First-principles data

Calculations on an adlayer of N(CH3)2 on Al-terminated θ-CuAl2(001) (1.46 nm² cell) with rev-vdW-DF2 (remark: the surface itself rearranges; may be far too high, as forms that rebuild the surface were set aside) yield a work function (6.8 per nm²) of 3.33 eV.
With r2SCAN ΔSCF on r2SCAN+rVV10 geometries, we obtain for a C atom (in C6H16NSi; bonded to H, N and 2 C; one of 2 alike) of reacted SiH3(NiPr2) (split into C6H16NSi (on O) and H (on Si)) on amorphous SiO₂ with 4.1 OH groups/nm² (adsorbate coverage of 0.69 per nm²) (remark: not checked against measurements; one small patch, and a learned potential made the glass; the surface is metastable, as it has a lower form; other products may be lower) a core-level C 1s binding-energy shift (relative to C bonded to H, N and 2 C in gaseous SiH3(NiPr2)) of 0.14 eV, an initial-state part of the C 1s shift (relative to C bonded to H, N and 2 C in gaseous SiH3(NiPr2)) of 0.91 eV and a final-state (screening) part of the C 1s shift (relative to C bonded to H, N and 2 C in gaseous SiH3(NiPr2)) of -0.77 eV.
Calculations on the band of the Si-N stretch of NH2 bonded to Si (mixed with the motion of the slab's own bonds; one mode per cell) at the reacting site before the step N-H* + SiMe3Cl → N-SiMe2Cl* + CH4 on (0001) face of beta-Si₃N₄ carrying 6.0 NH₂ sites and 6.0 NH sites per nm² (cell area 1.5 nm²) with DFT (PBEsol) yield a mean length of the stretching bonds of 1.732 Å.
With r2SCAN-D4/SMD//B3LYP-D4, we obtain for the solution reaction HCl + Hf(OH)₃(NHHf(OH)₃) → Hf(OH)₃(NH₂) + HfCl(OH)₃ (solvent: water) (1 M undissociated species in pure water, implicit solvent only) (remark: checked against only a few measurements) a Gibbs energy of reaction at 25 °C of -103.7 kJ/mol.
With ωB97M-V/SMD//B3LYP-D4, we obtain for the aqueous cleavage of the Si-C bond of Si(OH)3-CH2SiH3 (a cluster model of SiC or SiCO) by F⁻ with NH4⁺ (3 further explicit waters, etchant at 1 mol/L, its parts already together, associative path) (remark: this method missed its lab check) a Gibbs energy barrier at 25 °C (largest rise from the reactants or any minimum reached first) of 137.0 kJ/mol and a log10 of the Eyring rate per bond in s⁻¹ (25 °C, 1 mol/L of preassociated etchant) of -11.2.
Calculations on a C atom (bonded to H, O and 2 C) of intact adsorbed iPrOH on pristine α-Al₂O₃(0001) (adsorbate coverage of 0.73 per nm²) with HSE06 ΔSCF on r2SCAN+rVV10 geometries yield a core-level C 1s binding energy (from the vacuum level of the adsorbate-free surface, calibrated to one measured line) of 292.88 eV.
Calculations on an N atom (bonded to H and 2 C, and to Mo of the surface) of intact adsorbed HNMe2 on adsorbate-free Mo (110) facet (adsorbate coverage of 0.89 per nm²) with PBEsol ΔSCF on r2SCAN+rVV10 geometries (remark: not checked against measurements) yield a core-level N 1s binding-energy shift (relative to N bonded to H and 2 C in gaseous HNMe2, after adding the adsorbate-free surface's work function) of -0.13 eV.
With r2SCAN+rVV10, we obtain for the etch step (*Si)2(*SiH)Si(CH3) + H2O(g) → (*Si)2Si(CH3)(OH) + *SiH2 (H2O breaking the Si-Si dimer bond) on (2×1) Si(100) with one hydrogen atom chemisorbed on each atom of the surface dimers (1.18 nm² surface cell) a length of the new Si-O bond in the product of 1.67 Å and a length of the new Si-H bond in the product of 1.48 Å.
Calculations on a P-for-O substitution (P_O) in bromellite (beryllium monoxide) (q = -1, defect density 1×10²⁰ cm⁻³, without phonon-carrier scattering, orientational average) with HSE06 (partly with r2SCAN force constants) + T-matrix and Boltzmann transport (remark: the same calculation in r2SCAN missed its lab check on dopants that give free carriers; the defect's scattering is probably a little low; the change in the bonds probably reaches beyond the atoms calculated) yield a lattice thermal conductivity at 300 K (with only the defect's force-constant change) of 206 W/(m K).
Calculations on bulk GaAs (F-43m) in which 1.56% of the arsenic sites are occupied by silicon (impurity density 3.4×10²⁰ cm⁻³) (periodic dopants in charge state q = 0, undoped lattice parameters from r2SCAN, w/o SOC) with LAK on r2SCAN geometries (remark: the same calculation in HSE06 missed its lab check) yield a calculated change in the band gap (undoped host with as many holes in jellium) of 0.000 eV, a rise of the absorption edge (undoped host with as many holes in jellium) of 0.281 eV, an optical effective mass (undoped host with as many holes in jellium) of 0.411 m_e and a unscreened plasma energy (undoped host with as many holes in jellium) of 1.07 eV.
With PBE0-D3(BJ)//ωB97X-D3(BJ), we obtain for gaseous SbH (name: antimony monohydride) (remark: not checked against measurements) a vertical ionization energy of 8.71 eV, an adiabatic ionization energy of 8.71 eV, a vertical electron affinity of 1.23 eV, an adiabatic electron affinity of 1.24 eV and an anion vertical detachment energy of 1.23 eV.
With HSE06 on r2SCAN geometries, we obtain for a Zn atom (bonded to 4 O; 1.99 Å from the defect) at an O vacancy (charge +2; the missing O was bonded to 2 In and 1 Zn; nearest metals Zn at 2.0 Å, In at 2.1 Å, In at 2.3 Å, Zn at 2.7 Å and Zn at 3.1 Å) in amorphous form of InGaZnO₄ (remark: such values missed their lab check; a learned potential made the glass) a quadrupole coupling C_Q of ⁶⁷Zn of 25.6 MHz.
With one-shot HSE06 on r2SCAN+rVV10 orbitals and geometries, we obtain for a free-standing (1̄11) slab of monoclinic (P21/c) Hf₀.₅Zr₀.₅O₂ with 5 cation layers (layered Hf/Zr ordering, 3 adsorbed HCl per face, 44 Å² surface cell) (remark: not checked against measurements) a surface energy (mean of both faces, relative to the crystal and free HCl at 0 K) of -0.21 J/m², an energy relative to the bulk monoclinic (P21/c) phase and free HCl at 0 K of -58.8 meV per cation and an energy change from the bare film (per HCl taken up, negative if favorable) of -1.186 eV.
Calculations on H₂SO₄-mediated Si–N bond cleavage in the Si(NH₂)₃-NH₂ cluster model of SiN_x in water (3 extra explicit H2O, [preassociated etchant] = 1 M, associative mechanism) with PBE0-D3(BJ)/SMD//B3LYP-D4 (remark: this method missed its lab check; ωB97M-V's Si-N barriers are far below those from measured etch rates) yield a Gibbs energy barrier at 25 °C (largest rise from the reactants or any minimum reached first, even off the path) of 42.1 kJ/mol and a log10 of the Eyring rate per bond in s⁻¹ (25 °C, 1 mol/L of preassociated etchant) of 5.4.
Calculations on the reaction SiCl3I* → SiCl2I* + Cl* on Si-terminated C54-TiSi2(111) with optB88-vdW//rev-vdW-DF2 (remark: not checked against measurements) yield a reaction energy (each species adsorbed separately) of -0.78 eV.
With r2SCAN+rVV10, we obtain for the ligand transfer F* + Zn(CH3)2 → CH3* + ZnF(CH3), which hands CH3 to a top Hf atom (originally bonded to 5 F and 3 O) on fluorinated monoclinic HfO₂(1̄11) surface at a F coverage of 18.3 nm⁻² (1.31 nm² surface cell) (remark: the starting site has a lower form; the surface is metastable, as it has a lower form) a zero-point correction to the activation barrier (from the adsorbed state) of 0.01 eV, a zero-point correction to the transition-state energy (relative to the separated reactants) of 0.04 eV, a zero-point correction to the adsorption energy before reaction of 0.03 eV and a zero-point correction to the reaction energy (from the separated reactants to the separated products) of 0.01 eV.
Calculations on the N–Al pair (neutral atoms, isolated) (lowest-lying state found, measured from the free-atom dissociation limit) with scalar-relativistic MP2 (remark: not checked against measurements) yield an interaction energy (0.3 Å apart) of 980.6 eV, an interaction energy (0.35 Å apart) of 680.0 eV, an interaction energy (0.4 Å apart) of 480.4 eV, an interaction energy (0.45 Å apart) of 345.9 eV, an interaction energy (0.5 Å apart) of 253.9 eV and an interaction energy (0.6 Å apart) of 145.0 eV.
With LAK on r2SCAN geometries, we obtain for an O atom (bonded to 4 Zn at 1.96 to 2.06 Å) in indium zinc oxide (amorphous, 1 In per 5 Zn) (no defects, quench #2) (remark: such values missed their lab check; a learned potential made the glass) a quadrupole coupling C_Q of ¹⁷O of 2.66 MHz.
Calculations on tetragonal Hf₀.₅Zr₀.₅O₂:Si (P42/nmc, Si at 6.25% of cations) (Hf₁₅Zr₁₅Si₂O₆₄ SQS supercell, one configuration, matched to the polar phase's (111) plane at 0% biaxial strain, own lowest-energy orientation) with r2SCAN+rVV10 (remark: this method missed its lab check; the tetragonal cell is distorted, and is tetragonal only on average) yield a mean static permittivity (at fixed strain) of 34.8, a static permittivity normal to the film (at fixed strain, with its fourfold axis at about 55° to the film's normal) of 35.2, a lowest principal static permittivity (at fixed strain) of 18.7, a middle principal static permittivity (at fixed strain) of 42.2 and a highest principal static permittivity (at fixed strain) of 43.4.
Calculations on gaseous NiH(OH)Cl2 with r2SCAN-D4//ωB97X-D3(BJ) (remark: spin-contaminated; a species has a lower, rearranged form) yield an energy of the triplet relative to the singlet of 6.1 kJ/mol.
With r2SCAN+rVV10//rev-vdW-DF2, we obtain for the reaction Co(Me-amd)2(g) + 6 SiH2Cl2(g) → CoSi2(s) + 2 CH3NC(CH3)NCH2(g) + 4 SiHCl3(g) + 5 H2(g) (Me-amd: N,N'-dimethylacetamidinate) (remark: this method missed its lab check, putting depositions too far uphill) an electronic reaction energy of 0.21 eV, a reaction free energy with each gas at 1 bar (200 °C) of -2.16 eV, a reaction free energy with each gas at 1 bar (300 °C) of -2.55 eV and a reaction free energy with each gas at 1 bar (400 °C) of -2.96 eV.
Calculations on monolayer SnS in the SnS-type structure (under +2% uniaxial strain along the armchair direction, zigzag lattice constant fixed, relaxed from a polar initial structure) with r2SCAN meta-GGA (remark: not checked against measurements) yield a 2D stress along the armchair axis (positive if tensile) of 0.24 N/m and a 2D stress along the zigzag axis (positive if tensile) of 0.30 N/m.
With B2GP-PLYP-D3(BJ)//ωB97X-D3(BJ), we obtain for gaseous Ti(SiH3)4 (name: tetrakis(silyl)titanium) (remark: not checked against measurements) an adiabatic ionization energy (the cation is rearranged) of 5.41 eV, a vertical electron affinity of 2.32 eV, an adiabatic electron affinity of 2.71 eV and an anion vertical detachment energy of 2.96 eV.
Calculations on a single Ru adatom on the Cu(111) surface alloy with 25 at.% Sb in the outermost layer with r2SCAN+rVV10 (remark: the adatom is metastable, as it's lower once it enters or rearranges the surface; the added element's arrangement is assumed) yield a distance to the nearest Cu atom (at its lowest site) of 2.49 Å, a height above the clean surface's outermost atom (at its lowest site) of 1.16 Å, a Bader charge (at its lowest site) of 0.01 e and a magnitude of its Hirshfeld spin moment (at its lowest site) of 1.97 μB.